Computed values

Q: What does DFT (PBEsol) give for a (10-10)-oriented hexagonal Co2Pd surface [P-62m] (7.8 Å film)?
A: The mean nearest-neighbor separation is 2.420 angstrom, the height difference between the highest and lowest nuclei in the film is 6.742 angstrom and the minimum nearest-neighbour distance is 2.292 angstrom.

Task: estimate the DFT (PBEsol) result for the (11-20) surface of CoPt2Ni3 [P3m1] (6.6 Å film).
Answer: mean nearest-neighbor separation 2.424 angstrom, height difference between the highest and lowest nuclei in the film 5.314 angstrom and minimum nearest-neighbour distance 2.305 angstrom

Q: What does DFT (r2SCAN) give for a (001)-oriented orthorhombic V2WSi6 surface [C222] (6.4 Å film)?
A: The mean nearest-neighbor separation is 2.501 angstrom, the height difference between the highest and lowest nuclei in the film is 4.458 angstrom and the minimum nearest-neighbour distance is 2.421 angstrom.

Task: estimate the DFT (r2SCAN) result for the (101) surface of ZrTa2Al4 [I4/mmm] (8.4 Å film).
Answer: mean nearest-neighbor separation 2.678 angstrom, height difference between the highest and lowest nuclei in the film 6.654 angstrom and minimum nearest-neighbour distance 2.628 angstrom

Q: What does DFT (r2SCAN) give for the (001) surface of Ru4Ir4Ni [I4/mmm] (5.6 Å film)?
A: The mean nearest-neighbor separation is 2.569 angstrom, the height difference between the highest and lowest nuclei in the film is 3.624 angstrom and the minimum nearest-neighbour distance is 2.544 angstrom.

Task: estimate the DFT (PBEsol) result for a (100) slab of V3C (about 8 Å thick, with W for the outermost V).
Answer: mean nearest-neighbor separation 2.022 angstrom, out-of-plane distance between the outermost atoms 6.998 angstrom and first-neighbor distance from a substitutional site to the film's host atoms 2.036 angstrom

Q: What does DFT (PBEsol) give for a (110)-oriented tetragonal Ti5Mn4Cu surface [P4/mmm] (4.2 Å film)?
A: The mean nearest-neighbor separation is 2.378 angstrom, the height difference between the highest and lowest nuclei in the film is 2.232 angstrom and the minimum nearest-neighbour distance is 2.334 angstrom.

Task: estimate the DFT (r2SCAN) result for a (10-10)-oriented trigonal Ni3Cu2Ga surface [P-3m1] (10.3 Å film).
Answer: mean nearest-neighbor separation 2.380 angstrom, height difference between the highest and lowest nuclei in the film 8.968 angstrom and minimum nearest-neighbour distance 2.320 angstrom

Task: estimate the DFT (r2SCAN) result for the (100) surface of CaSc2Pd2 [P4/mbm] (7.8 Å film).
Answer: mean nearest-neighbor separation 2.698 angstrom, height difference between the highest and lowest nuclei in the film 5.742 angstrom and minimum nearest-neighbour distance 2.640 angstrom

Q: What does DFT (PBEsol) give for a (110)-oriented tetragonal Sc5Co4Sn surface [P4/mmm] (4.3 Å film)?
A: The mean nearest-neighbor separation is 2.449 angstrom, the height difference between the highest and lowest nuclei in the film is 2.560 angstrom and the minimum nearest-neighbour distance is 2.353 angstrom.

Task: estimate the DFT (r2SCAN) result for a (001)-oriented monoclinic Pt4AuSn surface [P21/m] (20.8 Å film).
Answer: mean nearest-neighbor separation 2.782 angstrom, height difference between the highest and lowest nuclei in the film 18.90 angstrom and minimum nearest-neighbour distance 2.745 angstrom

Q: What does hybrid DFT (HSE06) give for a (001)-oriented β-CsBiS2 surface (3.6 Å film)?
A: The mean nearest-neighbor separation is 2.708 angstrom, the height difference between the highest and lowest nuclei in the film is 3.070 angstrom and the minimum nearest-neighbour distance is 2.429 angstrom.

Q: What does hybrid DFT (HSE06) give for a (11-20)-oriented hexagonal ScInS2 surface [P63/mmc] (5.5 Å film)?
A: The mean nearest-neighbor separation is 2.577 angstrom, the height difference between the highest and lowest nuclei in the film is 5.133 angstrom and the minimum nearest-neighbour distance is 2.437 angstrom.

Q: What does DFT (r2SCAN) give for a (101)-oriented tetragonal Ti5Ga3 surface [I4/mcm] (4.4 Å film)?
A: The mean nearest-neighbor separation is 2.635 angstrom, the height difference between the highest and lowest nuclei in the film is 3.062 angstrom and the minimum nearest-neighbour distance is 2.494 angstrom.

Q: What does DFT (r2SCAN) give for a (101)-oriented tetragonal MoPt3Cu2 surface [P4/mmm] (10.7 Å film)?
A: The mean nearest-neighbor separation is 2.571 angstrom, the height difference between the highest and lowest nuclei in the film is 10.44 angstrom and the minimum nearest-neighbour distance is 2.447 angstrom.

Q: What does DFT (PBEsol) give for the (110) surface of Au5Sn4 [I4/m] (14.4 Å film)?
A: The mean nearest-neighbor separation is 2.716 angstrom, the height difference between the highest and lowest nuclei in the film is 12.70 angstrom and the minimum nearest-neighbour distance is 2.653 angstrom.

Q: What does DFT (PBEsol) give for orthorhombic TaSbO5 [Pmc21] (remark: doubtful: the cells may differ in a second way, such as a distortion that only some of them made, so their differences needn't come from the stated change)?
A: The mean nearest-neighbor separation is 1.923 angstrom, the a is 3.834 angstrom, the b is 3.865 angstrom and the unit-cell parameter c is 13.02 angstrom.

Q: What does DFT (r2SCAN) give for the (101) surface of Sc3Au2Cu [P4/mmm] (9.4 Å film)?
A: The mean nearest-neighbor separation is 2.743 angstrom, the height difference between the highest and lowest nuclei in the film is 8.298 angstrom and the minimum nearest-neighbour distance is 2.637 angstrom.

Q: What does DFT (r2SCAN) give for a (110)-oriented orthorhombic CaRu2Ga3 surface [Cmcm] (18.1 Å film)?
A: The mean nearest-neighbor separation is 2.552 angstrom, the height difference between the highest and lowest nuclei in the film is 17.90 angstrom and the minimum nearest-neighbour distance is 2.443 angstrom.

Task: estimate the DFT (PBEsol) result for a (001) slab of ordered Mg2In2.5Ga0.5 (about 14 Å thick (on the ordered crystal's own axes), with Al for the outermost In).
Answer: mean nearest-neighbor separation 2.867 angstrom, out-of-plane distance between the outermost atoms 11.50 angstrom and first-neighbor distance from a substitutional site to the film's host atoms 2.759 angstrom

Task: estimate the DFT (r2SCAN) result for a (11-20)-oriented trigonal Hf2Ni3CuAl2 surface [P3m1] (10.2 Å film).
Answer: mean nearest-neighbor separation 2.464 angstrom, height difference between the highest and lowest nuclei in the film 8.305 angstrom and minimum nearest-neighbour distance 2.357 angstrom

Task: estimate the DFT (r2SCAN) result for a (100)-oriented orthorhombic TiNbMo4 surface [Cmmm] (8.9 Å film).
Answer: mean nearest-neighbor separation 2.643 angstrom, height difference between the highest and lowest nuclei in the film 6.629 angstrom and minimum nearest-neighbour distance 2.588 angstrom

Task: estimate the DFT (r2SCAN) result for a (10-10)-oriented rhombohedral Sc2SbS surface [R-3m] (9.9 Å film).
Answer: mean nearest-neighbor separation 2.608 angstrom, height difference between the highest and lowest nuclei in the film 10.54 angstrom and minimum nearest-neighbour distance 2.473 angstrom

Task: estimate the hybrid DFT (HSE06) result for the (010) surface of TeSO4 [Ima2] (12.3 Å film).
Answer: mean nearest-neighbor separation 1.626 angstrom, height difference between the highest and lowest nuclei in the film 11.86 angstrom and minimum nearest-neighbour distance 1.525 angstrom